Calculated properties

Formula, Symmetry, Method, Heat of formation [eV/atom]
KHgSn, #12, r²SCAN+rVV10, -0.3